MoSSe [P-6m2], +2% biaxial strain in the (0001) plane, other dimensions held
functional: GFN1-xTB (tight binding)
remark: doubtful: it relaxed to a cell whose proportions differ from the given one's by over 8%
lowest optical phonon at the zone centre (negative if imaginary): 14.97 cm⁻¹

villiaumite (FNa), under uniaxial strain of +1% in the [110] direction
functional: MACE-MPA-0 (machine-learned potential)
lowest optical phonon at the zone centre (negative if imaginary): 196.1 cm⁻¹

Ag2NbO6Ta [R3]
functional: MACE-MPA-0 (machine-learned potential)
lowest optical phonon at the zone centre (negative if imaginary): 64.64 cm⁻¹

chalcopyrite AgGaS2
functional: r2SCAN
lowest optical phonon at the zone centre (negative if imaginary): 34.44 cm⁻¹

Ga3InSe2Te2 [P3m1]
functional: vdW-DF-cx
lowest optical phonon at the zone centre (negative if imaginary): 18.14 cm⁻¹

HfO2 [Pbcn]
functional: PBEsol
lowest optical phonon at the zone centre (negative if imaginary): 103.0 cm⁻¹
mean electronic relative permittivity: 4.729
long-wavelength refractive index (mean over directions): 2.175
experiment: HfO2 (phase not stated): electronic permittivity 4 (refractive index squared), refractive index 2.08 (at 600 nm, 298 K)

CaF2-type NiSi2, +2.25% shear, axes [001] and [110]
functional: GFN1-xTB (tight binding)
lowest optical phonon at the zone centre (negative if imaginary): 171.5 cm⁻¹

SnS2, sheet, +4.5% biaxial strain in its plane
functional: PBEsol+D3(BJ)
lowest optical phonon at the zone centre (negative if imaginary): 192.9 cm⁻¹